Computed values

HISS predicts that O-vacancy defect near the interface between SiO$_2$ and Si(001) (5.4 Å deep in the a-SiO$_2$ layer measured from interface 2, bonded to 2 Si) (remark: one site in one model; shallow levels aren't counted) has a stable charge state throughout the Si band gap of 0.00 e.